r2SCAN+rVV10//rev-vdW-DF2 predicts that Co(acac)2 adsorbed on Si-terminated CoSi2(111) precovered with 6.1 Co per nm² (1.49 nm² cell, acac: acetylacetonate) (remark: the same calculation in rev-vdW-DF2 missed its lab check on clean surfaces; may include the slab's own magnetism; may be bound too weakly, as this method favours another spin) has a surface binding energy of the adsorbate, Eb (negative if bound) of -3.38 eV and a weakening of adsorption relative to the clean surface (positive if weaker) of -1.21 eV.

r2SCAN+rVV10//rev-vdW-DF2 gives Si2H6 adsorbed on F-precovered (16.3 nm⁻²) Si-terminated NbSi2(10-12) (1.53 nm² cell) (remark: the same calculation in rev-vdW-DF2 missed its lab check on clean surfaces; the surface itself rearranges; it may split as it lands; the layer has a lower arrangement that the search missed; may include a further rebuilding of the surface) a surface binding energy of the adsorbate, Eb (negative if bound) of -0.34 eV.

optB88-vdW//rev-vdW-DF2 predicts that Al(CH3CH(CH2)CH3)3 adsorbed on Al/Ni-terminated NiAl(110) precovered with 6.1 Cl per nm² (1.64 nm² cell) (remark: the same calculation in rev-vdW-DF2 missed its lab check on clean surfaces; the layer rearranges into a higher form than its reference, and a lower one may exist; an adsorbed state may be short-lived; it may split as it lands; the search may have missed a lower arrangement of the layer) has a surface binding energy of the adsorbate, Eb (negative if bound) of -1.31 eV.

RPBE//rev-vdW-DF2 gives Ta(CH3)3Cl2 on Si-terminated TaSi2(10-12) with 6.5 preadsorbed CH3 per nm² (1.53 nm² cell) (remark: the same calculation in rev-vdW-DF2 missed its lab check on clean surfaces; the surface itself rearranges) a surface binding energy of the adsorbate, Eb (negative if bound) of 0.39 eV.